FeAlGe (space group P42/mmc, #131), nickel at the iron position, substitution level 1/8 | HSE06 | substitution energy -1.77 eV
Ga8Se3S5 (space group P3m1), neutral Se-on-S antisite (site 3 of 5), 48-atom cell | r2SCAN-L | calculated maximum gap around the Fermi energy 1.698 eV | calculated electronic gap between occupied and empty levels 1.698 eV